Simulation summary

At the HSE06 ΔSCF on r2SCAN geometries level, Br incorporated on the O sublattice in monoclinic HfO₂ (charge +3, on the O site with 3 Hf at 2.04 to 2.14 Å, atom: Br with 2 O at 2.00 to 2.06 Å and 8 Hf at 2.55 to 3.51 Å, part of the defect) (remark: such values missed their lab check, which had only other elements) shows a Br 3d core-level shift with respect to Br_O in the +1 charge state of 2.35 eV.